Crystal	Symmetry	System	Method	Remark	Result
calcium niobium tin germanide (Ca₄Nb₄Sn₃Ge)	Amm2, orthorhombic	-	vdW-DF2	doubtful: it includes the strain energy of another functional's geometry	alloy formation enthalpy from the I4/mmm parent compounds CaNbGe and CaNbSn 7.457 meV per atom
TiCoAl	I4mm	(100) surface, 5.6 Å film	BEEF-vdW	-	net magnetic moment μ 0.47 μB/atom
intermetallic MgLaPd	P6̄2m, hexagonal	-	hybrid DFT (HSE06)	-	electronic density of states near the Fermi level (within about 0.4 eV) 0.624 states/eV per atom
GeSb₂Te₄	R3m, rhombohedral	Zn_{Ge} defect, 1 out of 4	hybrid DFT (HSE06)	doubtful: it includes the strain energy of another functional's geometry	ΔE_sub -0.75 eV
rubidium copper titanium sulfide (Rb₂Cu₂TiS₄)	P4₂/mcm, tetragonal	Ga_{Ti} defect, 1 out of 4	DFT (r2SCAN)	-	total spin magnetic moment of the cell 1 Bohr magnetons; maximum atom-resolved spin moment 0.114 Bohr magnetons
BaSrIrBiO6	P1	-	DFT-PBEsol	-	cell volume per atom 14.6 Å³ per atom
barium gallium silicide (Ba₃Ga₄Si₂)	C2/m, monoclinic	(110) surface, 16.2-Å-thick slab	PET-OMat-S (machine-learned potential)	-	γ_surf 0.65 J/m²
Sr5IrSnN2	P4/mmm	-	r²SCAN+D3(BJ)	not the ground state	electronic density of states near the Fermi level (within about 0.4 eV) 0.287 states/eV per atom; near-EF spin polarization 0.37 %; maximum atom-resolved spin moment 0.787 Bohr magnetons
Ti3Co2Si3	Cmcm	-	AM05	-	calculated Eg 0.00 eV
yttrium scandium indium nitride (YScIn₂N₄)	P2₁/m, monoclinic	-	SOGGA	doubtful: it includes the strain energy of another functional's geometry	ΔEf -0.89 eV per atom
thallium nickel gallium fluoride (TlNiGaF₆)	P312, trigonal	(112̄0) surface, 7.8-Å-thick slab	HISS	-	VBM depth below vacuum 8.93 eV
LuTi2Ir2	Fmmm	-	DFT-PBEsol	-	bulk modulus B0 161 GPa
In7AlAs5Sb3	Pm	neutral In interstitial, 32-atom cell	hybrid DFT (HSE06)	-	calculated E_gap (HOMO-LUMO) 0.000 eV
Hf₂Zr₃Se₇Te₃	P1, triclinic	Sb_{Se} defect (site 4 of 7), 1 out of 14	DFT (r2SCAN)	-	electronic density of states near the Fermi level (within about 0.4 eV) 0.197 states/eV per atom
LaY2In9	P4/mmm	Zr substituting for Y, 1 in 4	optB88-vdW	-	electronic density of states near the Fermi level (within about 0.4 eV) 0.438 states/eV per atom
palladium bismuth selenide (Pd₅BiSe₂)	-	Sb_{Bi} defect in a sheet, 1 out of 4	SevenNet-l3i5 (machine-learned potential)	-	ΔE_sub -0.37 eV
copper bismuth oxide (CuBiO₂)	P1̄, triclinic	Ni_{Cu} defect (site 2 of 2), 1 out of 6	AM05	-	calculated E_gap (HOMO-LUMO) 0.030 eV
lanthanum palladium silver phosphide (La₂Pd₃AgP₄)	C222, orthorhombic	-	DFT (LDA)	-	electronic density of states near the Fermi level (within about 0.4 eV) 0.349 states/eV per atom
silver indium sulfide (AgInS₂)	Pmn2₁, orthorhombic	-	BEEF-vdW	-	electronic density of states near the Fermi level (within about 0.2 eV) 0.053 states/eV per atom
intermetallic Ti₈Sn	I4/mmm, tetragonal	Sn_{Ti}⁰ defect (next to 1 Sn and 11 Ti), 27-atom supercell, Ti-rich conditions	DFT-PBEsol	-	energy of formation 0.28 eV
Ni₉Ge₂As	P4/mmm, tetragonal	Si_{Ge} defect, 1 out of 8	hybrid DFT (HSE06)	-	ΔE_sub -0.59 eV
NbPtS₃Te	Pm, monoclinic	-	r²SCAN+D3(BJ)	-	bulk modulus B0 53 GPa
orthorhombic perovskite LaGaO₃	-	-	DFT-PBEsol	-	ΔEf -2.81 eV per atom
intermetallic BaRhIn₂	-	thin film exposing the (001) face, ca. 8 Å thick, outermost indium exchanged for aluminum	DFT (r2SCAN)	-	work function φ 3.66 eV
Sc₄SeS₂	R3̄m, rhombohedral	-	DFT (r2SCAN)	-	electronic density of states near the Fermi level (within about 0.4 eV) 0.602 states/eV per atom
Sc5AsSe4	Immm	-	r²SCAN+D3(BJ)-ATM+SOC	-	electronic density of states near the Fermi level (within about 0.4 eV) 0.552 states/eV per atom
PoGa₂Se₄	I4/m, tetragonal	-	DFT-PBEsol	-	cell volume per atom 25.9 Å³ per atom
Pb4Sn4Se3Te5	Cm	Tl substituting for Pb (site 2 of 3), 12.5% Tl	DFT (r2SCAN)	-	a-axis lattice constant 15.39 Å; b 8.940 Å; length of lattice vector c 7.797 Å; average bond length at the dopant site (6 nearest neighbors) 3.281 Å; volumetric strain based on volume per atom -0.788 %
La2AuP2O	C2/m	(110) surface, 11.9 Å film	DFT (r2SCAN)	-	γ_surf 1.16 J/m²
mercury zinc sulfide (HgZn₃S₄)	P4̄3m, cubic	Cl_{S} defect, 1 out of 16	optPBE-vdW	-	calculated largest energy gap near the Fermi level 1.230 eV; calculated E_gap (HOMO-LUMO) 0.000 eV
MgCd5S2Se4	R3	As substituting for Se (next to 3 Cd and 1 Mg), 1 in 8	DFT-PBEsol	-	ΔE_sub 2.29 eV
intermetallic Ru₄Ir₃RhCo₂	C2, monoclinic	-	DFT-PBEsol	-	ρ_calc 15.37 g/cc; average nearest-neighbor distance 2.533 Å; a-axis lattice constant 4.569 Å; b 13.15 Å; length of lattice vector c 4.569 Å; lattice angle β of the conventional cell 109.0 deg